Task: estimate the rev-vdW-DF2 result for a 5-layer stack of WSe2 in AbA BcB AbA BcB CaC stacking (atomic planes listed from the bottom, A/B/C for anions and a/b/c for cations) (remark: not checked against measurements).
Answer: ΔV (electrostatic potential averaged over atomic sites, layer 2 − layer 1, counted from the bottom) -40.8 mV, ΔV (electrostatic potential averaged over atomic sites, layer 3 − layer 2, counted from the bottom) 50.1 mV, ΔV (electrostatic potential averaged over atomic sites, layer 4 − layer 3, counted from the bottom) -52.1 mV and ΔV (electrostatic potential averaged over atomic sites, layer 5 − layer 4, counted from the bottom) -61.9 mV

Q: What does r2SCAN+rVV10 give for 3-layer MoS2 with AbA BaB AbA stacking (atomic planes listed from the bottom, A/B/C for anions and a/b/c for cations) (remark: not checked against measurements)?
A: The ΔV (electrostatic potential averaged over atomic sites, layer 2 − layer 1, counted from the bottom) is 7.2 mV, the interlayer charge transfer (electrons moving from layer 1 up to layer 2) is -0.07 ×10¹² cm⁻², the ΔV (electrostatic potential averaged over atomic sites, layer 3 − layer 2, counted from the bottom) is -7.2 mV and the interlayer charge transfer (electrons moving from layer 2 up to layer 3) is 0.07 ×10¹² cm⁻².

Q: What does rev-vdW-DF2 give for AbA/CaC/AcA-stacked 3-layer WS2 (atomic planes listed from the bottom, A/B/C for anions and a/b/c for cations) (remark: not checked against measurements)?
A: The ΔV (electrostatic potential averaged over atomic sites, layer 2 − layer 1, counted from the bottom) is 68.2 mV and the ΔV (electrostatic potential averaged over atomic sites, layer 3 − layer 2, counted from the bottom) is -8.2 mV.

Task: estimate the r2SCAN+rVV10 result for a 5-layer stack of BN in Ab Bc Ca Bc Ab stacking (atomic planes listed from the bottom, A/B/C for anions and a/b/c for cations) (remark: not checked against measurements).
Answer: ΔV (electrostatic potential averaged over atomic sites, layer 2 − layer 1, counted from the bottom) 143.3 mV, interlayer charge transfer (electrons moving from layer 1 up to layer 2) -3.27 ×10¹² cm⁻², ΔV (electrostatic potential averaged over atomic sites, layer 3 − layer 2, counted from the bottom) 121.9 mV, interlayer charge transfer (electrons moving from layer 2 up to layer 3) -3.24 ×10¹² cm⁻², ΔV (electrostatic potential averaged over atomic sites, layer 4 − layer 3, counted from the bottom) -121.9 mV and interlayer charge transfer (electrons moving from layer 3 up to layer 4) 3.24 ×10¹² cm⁻²

Task: estimate the rev-vdW-DF2 with spin-orbit coupling result for 4-layer MoSe2 with AbA BcB AbA BaB stacking (atomic planes listed from the bottom, A/B/C for anions and a/b/c for cations) (remark: not checked against measurements).
Answer: ΔV (electrostatic potential averaged over atomic sites, layer 2 − layer 1, counted from the bottom) -40.9 mV, ΔV (electrostatic potential averaged over atomic sites, layer 3 − layer 2, counted from the bottom) 50.3 mV and ΔV (electrostatic potential averaged over atomic sites, layer 4 − layer 3, counted from the bottom) -9.0 mV